| Formula | Symmetry | System | Method | Result | lab value |
|---|---|---|---|---|---|
| Bi₁₁Sc₁₂O₄₈P | C2, #5 | - | HSEsol | calculated E_g (with SOC) 2.77 eV; density ρ 6.96 g/cc; decomposition energy (negative if stable) 73 meV atom⁻¹ | - |
| AuFe₅₃ | R32, #155 | - | r²SCAN | maximum local magnetic moment 2.97 Bohr magnetons; spontaneous magnetization 2.58 T; modulus of the electron spin polarization P(E_F) 65 %; min(E_non-FM) − E_FM 41 meV per magnetic atom | - |
| Ag₄Ta₇PF₄₈ | P1, #1 | (0 0 1)-oriented surface | r2SCAN+D4 | surface energy σ 0.15 J/m² | - |
| LaNi2Rh3 | Cmmm | - | r²SCAN | heat of formation -0.29 eV atom⁻¹ | - |
| Fe₃Th₂B₆ | Cmmm, #65 | - | r²SCAN | maximum local magnetic moment 2.39 Bohr magnetons; spontaneous magnetization 0.00 T; modulus of the electron spin polarization P(E_F) 0.00 %; min(E_non-FM) − E_FM -39 meV per magnetic atom | - |
| Mo₄TaSi₃ | I4/mcm, #140 | (0 0 1)-oriented surface | r²SCAN | surface energy σ 2.30 J/m² | - |
| Y16Zr15SnO56 | R-3m | - | HSE06 | calculated E_g (with SOC) 4.48 eV | - |
| rock-salt TiC | Fm-3m | no spin | r2SCAN+rVV10 | density ρ 4.93 g/cc; E_coh 7.33 eV atom⁻¹; total DOS at the Fermi energy 0.124 per eV per atom | TiC (Fm-3m): density = 4.95 g/cm³ (theoretical density), cohesive energy = 7.11 eV per atom |